[r²SCAN] Zn₂Pt₂GeO₈ in C2/m, temperature: 300: c-axis lattice thermal conductivity at room temperature from the Boltzmann transport equation with r2SCAN = 17.46 W/(m·K)
[HSE06 with spin-orbit coupling] MgTeSe in Pmn2₁: difference between the direct and fundamental band gaps (HSE06+SOC) = 0.00 eV, SOC-induced band gap narrowing (HSE06) = 0.12 eV
[r²SCAN] Y₂GaPb₅ in P4/mmm: elastic shear modulus = 18 GPa, Young's modulus E = 49 GPa
[r²SCAN] CaAg2Si2 in Pmma: electrical resistivity due to phonon scattering at room temperature in the direction of highest conductivity (r²SCAN plus any spin-orbit coupling correction) = 15.15 μΩ-cm